First-principles data

1. Sr₂NI (R-3m): r²SCAN+rVV10 heat of formation -1.35 eV/atom